According to r²SCAN+rVV10, one CO molecule in a-SiO₂ (guest stationary in the most stable position of one cell, its centre 3.2 Å from the nearest atom of the empty glass, nearest guest–host pair C–O at 3.10 Å) (remark: a learned potential made the glass) has a QTAIM charge of the molecule of 0.00 e, a guest molecule bond length of 1.137 Å, a max. atomic displ. (host atoms) of 0.05 Å and a host strain energy of 0.00 eV.
According to r²SCAN+rVV10, one HCl molecule in a-Si:H with 10 at.% H (H₁₂Si₁₀₈ model) (at one cell's bottleneck, in a ring of 16 Si atoms, centred 1.29 Å from the nearest atom of the undisturbed glass, closest contact H to H 1.34 Å, at the transition state) (remark: a learned potential made the glass; for the intact gas, which may also react with the glass) has a QTAIM charge of the molecule of -0.10 e, a guest molecule bond length of 1.318 Å, a max. atomic displ. (host atoms) of 0.94 Å and a host strain energy of 1.17 eV.
According to r²SCAN+rVV10, one HF molecule in amorphous organosilicate dielectric (SiCOH) containing one -CH3 group per silicon atom (simulated as Si₂₂C₂₂O₃₃H₆₆) (at the transition state in the bottleneck of one simulation cell, centered 1.2 Å from the nearest atom of the unperturbed glass, shortest contact H···O 1.58 Å) (remark: the glass is a bond-switching model; one of the path's saddles is unconfirmed, so the barrier may be too low; a lower path may be missing) has a QTAIM charge of the molecule of -0.06 e, a guest molecule bond length of 0.962 Å, a max. atomic displ. (host atoms) of 1.16 Å and a host strain energy of 0.30 eV.
According to r²SCAN+rVV10, one HF molecule in amorphous SiBCN containing 8 atomic percent hydrogen (modeled as Si₂₈B₂₄N₅₄C₈H₁₀) (guest stationary in the most stable position of one cell, its centre 2.51 Å from the nearest atom of the empty glass, nearest guest–host pair H–N at 1.53 Å) (remark: the glass is a bond-switching model; for the intact gas, which may also react with the glass) has a QTAIM charge of the molecule of -0.11 e, a guest molecule bond length of 1.008 Å, a max. atomic displ. (host atoms) of 0.10 Å and a host strain energy of 0.09 eV.
According to r²SCAN+rVV10, one HCl molecule in amorphous SiOCN containing 11 atomic percent hydrogen (modeled as Si₄₀O₄₀N₁₈C₁₀H₁₄) (at the transition state in the bottleneck of one simulation cell, centered 1.96 Å from the nearest atom of the unperturbed glass, shortest contact H···O 2.07 Å) (remark: the glass is a bond-switching model; for the intact gas, which may also react with the glass) has a QTAIM charge of the molecule of 0.00 e, a guest molecule bond length of 1.283 Å, a max. atomic displ. (host atoms) of 0.31 Å and a host strain energy of 0.13 eV.
At the r²SCAN+rVV10 level, one CO molecule in porous organosilicate glass (SiCOH) with two methyl groups to three Si (modelled as Si27C18O45H54) (at one cell's lowest site, centred 2.81 Å from the nearest atom of the undisturbed glass, closest contact C to H 2.84 Å, at rest) (remark: the glass is a bond-switching model) shows a QTAIM charge of the molecule of -0.01 e, a guest molecule bond length of 1.137 Å, a max. atomic displ. (host atoms) of 0.17 Å and a host strain energy of 0.01 eV.
At the r²SCAN+rVV10 level, one NH3 molecule in a-SiCN:H with 39 at.% H (modeled as Si₃₆N₂₂C₂₈H₅₄) (guest stationary in the most stable position of one cell, its centre 2.35 Å from the nearest atom of the empty glass, nearest guest–host pair N–H at 2.24 Å) (remark: the glass is a bond-switching model) shows a QTAIM charge of the molecule of 0.01 e, a longest intramolecular bond length of 1.021 Å, a max. atomic displ. (host atoms) of 0.11 Å and a host strain energy of 0.02 eV.
At the r²SCAN+rVV10 level, one H2O molecule in a-Si₄O₅N₂ (saddle-point configuration at one model cell's migration bottleneck, inside a ring containing 8 Si, 3 N and 5 O, centre 2.07 Å from the nearest atom of the guest-free glass, minimum guest–host distance 1.73 Å (H–O)) (remark: a learned potential made the glass; for the intact gas, which may also react with the glass; a lower path may be missing) shows a QTAIM charge of the molecule of -0.04 e, a longest intramolecular bond length of 0.975 Å, a max. atomic displ. (host atoms) of 0.27 Å and a host strain energy of 1.15 eV.
According to r²SCAN+rVV10, one CH4 molecule in hydrogenated amorphous silicon carbide (a-SiC:H, 42 at.% H, Si₄₀C₄₄H₆₀ cell) (lowest-energy interstitial site of one cell, centre 2.69 Å from the nearest pristine host atom, shortest nonbonded contact H···H 2.19 Å, static configuration) (remark: the glass is a bond-switching model) has a QTAIM charge of the molecule of -0.01 e, a longest intramolecular bond length of 1.094 Å, a max. atomic displ. (host atoms) of 0.04 Å and a host strain energy of 0.00 eV.
According to r²SCAN+rVV10, one HF molecule in phosphosilicate glass with one P to eight Si (modelled as Si32P4O74) (at one cell's bottleneck, in a ring of 6 Si, 2 P and 8 O atoms, centred 2.18 Å from the nearest atom of the undisturbed glass, closest contact H to O 1.66 Å, at the transition state) (remark: the glass is a bond-switching model) has a QTAIM charge of the molecule of -0.04 e, a guest molecule bond length of 0.951 Å, a max. atomic displ. (host atoms) of 0.52 Å and a host strain energy of 0.25 eV.
At the r²SCAN+rVV10 level, one H2O molecule in OSG network (SiCOH) of composition Si₃₂C₁₆O₄₈H₃₂ whose bridging units are 25% CH₂ (transition state with closest guest–host pair H···O at 1.78 Å, in one cell's bottleneck, bounded by a ring of 7 Si plus 7 O and centred 2.32 Å from the nearest atom of the glass without the guest) (remark: the glass is a bond-switching model) shows a QTAIM charge of the molecule of -0.02 e, a longest intramolecular bond length of 0.969 Å, a max. atomic displ. (host atoms) of 0.37 Å and a host strain energy of 0.29 eV.
At the r²SCAN+rVV10 level, one CH4 molecule in organosilicate glass (SiCOH) with one methyl group to three Si (modelled as Si30C10O55H30) (at one cell's bottleneck, centred 1.69 Å from the nearest atom of the undisturbed glass, closest contact H to H 1.99 Å, at the transition state) (remark: the glass is a bond-switching model; a lower path may be missing) shows a QTAIM charge of the molecule of 0.00 e, a longest intramolecular bond length of 1.092 Å, a max. atomic displ. (host atoms) of 1.63 Å and a host strain energy of 0.51 eV.
At the r²SCAN+rVV10 level, one CO molecule in amorphous Si₂₈B₆P₄O₇₅ (BPSG, 3 B : 2 P : 14 Si) (guest stationary in the most stable position of one cell, its centre 3.05 Å from the nearest atom of the empty glass, nearest guest–host pair C–B at 2.91 Å) (remark: the glass is a bond-switching model) shows a QTAIM charge of the molecule of 0.00 e, a guest molecule bond length of 1.136 Å, a max. atomic displ. (host atoms) of 0.10 Å and a host strain energy of 0.01 eV.